Simulation summary

With DFT-r2SCAN, we obtain for Cu3PS2Se2 (No. 31) a hull distance of 19 meV atom⁻¹, an atomization energy per atom of 3.52 eV/atom and a ρ of 4.92 g cm⁻³.

Calculations on cubic perovskite F3KMn (No. 221) with r²SCAN+U yield a hull distance of 0.0 meV atom⁻¹ and a ρ of 3.39 g cm⁻³. As measured, F3KMn (Pm-3m) has a density of 3.38 g/cm³ (perovskite, X-ray density).

Calculations on FeRh2Se4 (No. 12) (at 300 K) with DFT-r2SCAN yield a lattice thermal conductivity along the a axis of 1.7 W m⁻¹ K⁻¹, a κL along b of 4.0 W m⁻¹ K⁻¹ and a c-axis lattice thermal conductivity of 3.4 W m⁻¹ K⁻¹.

Calculations on Mg3Nb6O11 (No. 164) (at 600 K) with DFT-r2SCAN yield a third-order force as a percentage of the second-order force for classical thermal displacements of 18, a four-phonon scattering as a percentage of all scattering of heat-carrying phonons of 4 and a wave-like tunneling share of κL in percent of 6.